Calculated properties

With HISS, we obtain for N on O's site near the interface of amorphous Al2O3 on bixbyite In2O3(001) (7.2 Å into the bixbyite In2O3 from interface 1) (remark: one site in one model; includes a wider rearrangement of the stack; the same calculation in HSE06 missed its lab check) a thermodynamic charge transition level ε(+3/+2) above the valence-band maximum of bixbyite In$_{2}$O$_{3}$ of 1.59 eV.